## cubic gallium aluminum nitride GaAl$_3$N$_4$ (P$\bar{4}$3m), neutral N vacancy defect (Vac$_{N}$), periodic cell with 32 atoms
PBE+rVV10L results
total spin magnetic moment of the cell: 0.996 Bohr magnetons
maximum atom-resolved spin moment: 0.160 Bohr magnetons